First-principles data

## PbAg2Cs2Br6 in C2/m
r2SCAN+rVV10 results
mean atomic volume: 36.5 Å³ per atom